Calculated properties

Q: What does DD-RSH-CAM give for interstitial Ni (Niᵢ) in rhombohedral AlF₃ (remark: the guest may have taken a host atom's site)?
A: The distance from the Ni atom to its nearest neighbour, F (charge +3) is 1.79 Å.

Q: What does r²SCAN give for interstitial Ni (Niᵢ) in alpha-CaF₂?
A: The distance from the Ni atom to its nearest neighbour, F (charge +3) is 2.07 Å, the distance from the Ni atom to its nearest neighbour, F (charge +2) is 2.07 Å, the distance from the Ni atom to its nearest neighbour, F (charge +1) is 2.09 Å, the distance from the Ni atom to its nearest neighbour, F (charge 0) is 1.80 Å and the distance from the Ni atom to its nearest neighbour, Ca (charge -2) is 2.29 Å.